Computed values

crystal, symmetry, case, theory, remark, isotropic ¹³⁷Ba hyperfine coupling a [MHz], axial ¹³⁷Ba hyperfine coupling b (A∥ = a + 2b) [MHz]
monoclinic HfO₂, P2₁/c, "Ba-H pair (Ba_Hf–Hᵢ), charge 0, spin 1/2, about C1 symmetry, nucleus: Ba with 8 O at 2.39 to 3.22 Å and 1 H at 2.95 Å, part of the defect, 4.43 Å from the atom with the most spin", PBEsol on HSE06 geometries, this charge is never the stable one; the isotropic part lacks core polarization, 78.2, 32.6